Calculated properties

With r2SCAN+rVV10, we obtain for (001)-oriented polar orthorhombic Hf₀.₅Zr₀.₅O₂ (space group Pca2_1) between short-circuited (110)-oriented molybdenum electrodes (8 cation planes thick, ordered alloy, bcc Mo strained to fit the film, abrupt single-domain model, polarization counted from cubic fluorite, with Zr in place of all the outermost cations at its top interface, polarized toward the top interface) (remark: not checked against measurements) an out-of-plane polarization at the film center normalized to the bulk value of 108 %.

With PBEsol on rescaled r2SCAN geometries, we obtain for Cl bound to the Mo vacancy in trimolybdenum silicide [No. 223] (Cl coordinated by 6 Mo and 3 Si) (remark: not checked against measurements) a ZPE-uncorrected E_bind(Cl_i–vacancy) with attraction taken as positive of 5.91 eV and a Cl–vacancy binding energy (relative to interstitial Cl, positive for attraction, with r2SCAN ZPE correction) of 5.94 eV.

With HSE06 hybrid DFT, we obtain for Zn interstitial near the amorphous Al₂O₃/amorphous InGaZn₄O₇ interface (5.5 Å into the amorphous Al2O3 from interface 1, bonded to 4 O at charge +2) (remark: one site in one model; the defect moves or rebonds away from this site) a net spin moment, q = +2 of 0.00 Bohr magnetons, a minimum bond length at the Zn atom (Zn–O bond), charge state +2 of 1.893 Å and an IAO partial charge on Zn (charge state +2) of 1.56 e.

With ωB97M-V/SMD//B3LYP-D4, we obtain for the aqueous cleavage of the Si-Ge bond of SiH2(GeH3)-GeH3 (a cluster model of SiGe) by HF2⁻ (1 further explicit water, etchant at 1 mol/L, associative path) (remark: this method missed its lab check; with so few waters the separated reactants lie too high, so the etchant seems too reactive) an electronic complexation energy (reactant complex minus separated reactants) of -15.3 kJ/mol, a ΔE_elec of TS1 (Si-F formation) vs. separated reactants of 14.3 kJ/mol, an Eel(adduct intermediate) − Eel(separated reactants) of 1.7 kJ/mol, an Eel(TS2, Si–Ge breaking and 2 H transfers) − Eel(separated reactants) of 64.1 kJ/mol and a ΔE_elec of the product complex vs. separated reactants of -105.5 kJ/mol.

With PBEsol on r2SCAN geometries, we obtain for an extra Ir atom in porous organosilicate glass (SiCOH) with two methyl groups to three Si (charge state -1, EF at midgap, averaged over the lowest-energy site of each cell) (remark: not checked against measurements; the glass is a bond-switching model) an insertion energy relative to bulk Ir of 4.98 eV and a dissolution energy with respect to a free Ir atom of -3.39 eV.

With r2SCAN meta-GGA, we obtain for the Σ = 5 [001] symmetric tilt boundary on (310) in face-centered cubic Cu (T = 0 K, tension along the boundary normal with fixed in-plane cell, 40-site bicrystal 3.6 Å wide at its narrowest, 12 Å boundary separation, cutoff 520 eV, ε referenced to the clean bicrystal's length) a maximally elongated Cu–Cu bond length, 0% strain of 2.89 Å and a largest interstitial hole radius at 0% strain, measured to the nearest atom centre of 2.0 Å.

With BEEF-vdW on rescaled rev-vdW-DF2 geometries, we obtain for sub-surface interstitial F below Ni(111) in its ferromagnetic state (weakest-bound of 5 F_ads per cell (10.5 nm⁻²) taken to its lowest-energy F_sub site ≤ 2.15 Å deep, the rest remaining F_ads) (remark: the same calculation in rev-vdW-DF2 missed its lab check on pure metals) a ΔE vs. F(ads) of 2.91 eV.

Calculations on solid B3N9Cl6 (SMILES N#[N+]N1[B-](Cl)(Cl)N([N+]#N)[B-](Cl)(Cl)N([N+]#N)[B-]1(Cl)Cl) (4 formula units per primitive cell of the P21/c molecular crystal) with rev-vdW-DF2 (remark: this method missed its lab check on differences between like compounds; this functional's sublimation energies depend on the pseudopotentials) yield a sublimation energy excluding zero-point and thermal contributions of 102.7 kJ/mol, an enthalpy of sublimation at 298 K of 97.8 kJ/mol, a static sublimation energy without molecular relaxation of 104.5 kJ/mol and a conformational energy change from the in-crystal to the relaxed gas-phase geometry of -1.8 kJ/mol.

Calculations on Mn_Ni at the NiSi₂(111) (Si-terminated)/TiN(111) (Ti-terminated) coincidence interface (1 solute per 0.88 nm², 7:12 surface unit cell match, twist angle 10.9°, TiN strain -2.8% and -2.8%) with r2SCAN meta-GGA (remark: not checked against measurements; an idealized interface, with no sites tried inside the TiN) yield an E_seg,min (from a substitutional site in bulk NiSi₂, negative if bound) of 0.61 eV.

With r2SCAN ΔSCF, we obtain for S on O's site next to interstitial Li in monoclinic HfO2 [P21/c] (charge +1, on the O site with 3 Hf at 2.04 to 2.14 Å, atom: S with 5 Hf at 2.37 to 3.27 Å, 7 O at 2.66 to 2.98 Å and 1 Li at 2.68 Å, part of the defect) (remark: such values missed their lab check, which had only other elements) a S 2p XPS chemical shift vs. S on the O site (q = 0) of 0.27 eV, an initial-state contribution to the S 2p core-level shift relative to substitutional S on the O site in charge state 0 of 0.26 eV and a final-state component of the S 2p CLS (vs. S_O with q = 0) of 0.01 eV.

Calculations on an N dangling bond (backed by two Si) with added OH near the interface of Si4O5N2 on Si(001) (depth in a-Si₄O₅N₂ = 4.5 Å, relative to interface 2) with HISS (remark: one site in one model; the site was built around H, so may be tight; a lower structure may be missing; not checked against measurements) yield a binding energy (positive if bound) relative to a free OH radical, charge 0 before and after of 2.76 eV, an E_bind (> 0 for bound) with respect to free OH•, EF at VBM(Si) of 2.71 eV, a passivation energy relative to a free OH radical (positive for binding), mid-gap Fermi level in Si of 2.00 eV and a ΔEb (positive if bound) vs. free •OH, EF = Ec of Si of 1.30 eV.

With a mean-field microkinetic model on RPBE//rev-vdW-DF2 (worse than guessing on published processes), we obtain for thermal MoSi₂ ALD on the Si termination of hexagonal MoSi₂(101̄1) with MoOCl₄ in the first half-cycle and SiH₃CH₃ in the second (doses: 10 Pa for 2 s then 100 Pa for 10 s, with 5 s purges) (remark: this model missed its lab check; some by-products' volatility is assumed; saturation is unsure, as dense layers rebuild the surface; no growth of MoSi2, with solid MoCl2 favoured; that may be false, as this functional puts deposition too far uphill) a net GPC (Mo, 100 °C) of -0.021 atoms/nm² and a net GPC (Si, 100 °C) of -0.042 atoms/nm².

Calculations on Er at the Hf position in ordered Hf₀.₅Zr₀.₅O₂ [No. 4] (ordered alloy, chemical potentials referenced to the elemental phases) with rev-vdW-DF2 with HSE06 band edges (remark: the guest's 4f shell is frozen; not checked against measurements) yield a formation energy with the Fermi level at midgap of 0.66 eV and a q minimizing the formation energy E_f(q) at EF = Eg/2 above the VBM of -1 e.

Calculations on Be diffusion by exchange with a vacancy in Ti₂CN [No. 141] (ordered alloy, substitutional on the Ti site, paired with a Ti vacancy) with r2SCAN meta-GGA (remark: not checked against measurements) yield a binding energy of the solute–vacancy pair (positive values mean binding) of 0.07 eV.

With r2SCAN on HSE06 geometries, we obtain for interstitial H next to Mg at the Al position in theta-aluminum oxide [No. 12] (charge +1, spin 1/2, on the Al site with 6 O at a mean 1.93 Å, about C1 symmetry, nucleus: H with 1 O at 0.98 Å, part of the defect, 3.67 Å from the atom with the most spin) (remark: HSE06, which gave the structure, may spread the hole too far) an isotropic ¹H HFCC a_iso of 0.10 MHz, an electron–nuclear dipolar coupling A_dip of ¹H (A∥ = A_iso + 2A_dip) of 0.99 MHz and a Voronoi spin population of the atom of 0.000 electrons.

Calculations on a wurtzite ZnO(0001) capacitor with N-terminated WN(0001) electrodes under short-circuit boundary conditions (8 cation planes thick, NiAs-type WN strained to fit the film, abrupt single-domain model, at the interface that the polarization points toward) with r2SCAN+rVV10 (remark: not checked against measurements; an electrode reconstructed) yield a height of the first electrode layer above the film's outermost cations of 1.92 Å, an intralayer buckling of the electrode's 1st layer of 0.20 Å, an area-normalized Bader charge of the adjacent half-electrode of -3.57 e/nm², a mean Bader charge on the outermost oxygen atoms of the film of -1.24 e and a maximum vertical offset Δz of the film's O from its outermost cations (positive toward the electrode) of -0.60 Å.